First-principles data

Calculations on YSc2Pd4Ga (R-3m) with DFT-r2SCAN yield a bulk elastic modulus of 97 GPa.
With DFT-r2SCAN, we obtain for LaMgIrZn2 (Imm2) a bulk elastic modulus of 75 GPa.
With r2SCAN+rVV10, we obtain for LaZrTe3 (C2/m) a bulk elastic modulus of 49 GPa.
Calculations on CdI3 (C2) with r2SCAN+rVV10 yield a bulk elastic modulus of 10 GPa.
Calculations on Ag5Au6Al (Cmmm) with DFT-r2SCAN yield a bulk elastic modulus of 129 GPa.
With r2SCAN+rVV10, we obtain for PuBr3-type DyCl3 a bulk elastic modulus of 32 GPa.
With r2SCAN+rVV10, we obtain for Rb3ZnBr5 (Pnma) a bulk elastic modulus of 16 GPa.
Calculations on YIrAl (Pnma) with DFT-r2SCAN yield a bulk elastic modulus of 130 GPa.
With DFT-r2SCAN, we obtain for CaY2Co4Ga2 (C2/m) a bulk elastic modulus of 85 GPa.
With DFT-r2SCAN, we obtain for V4Fe3Ru (P4/mmm) a bulk elastic modulus of 158 GPa.
With r2SCAN+rVV10, we obtain for RbCeTeSe (R3m) a bulk elastic modulus of 33 GPa.
With DFT-r2SCAN, we obtain for La2Ag4Zn3Al (P-4m2) a bulk elastic modulus of 77 GPa.
Calculations on FeRh4Zn3 (Pmmm) with DFT-r2SCAN yield a bulk elastic modulus of 199 GPa.
With DFT-r2SCAN, we obtain for Sc2RhAl8 (P4/mmm) a bulk elastic modulus of 103 GPa.
Calculations on BaCuIn2Ge (I4mm) with DFT-r2SCAN yield a bulk elastic modulus of 55 GPa.
With DFT-r2SCAN, we obtain for Ca5Pd6Si6 (Im-3m) a bulk elastic modulus of 86 GPa.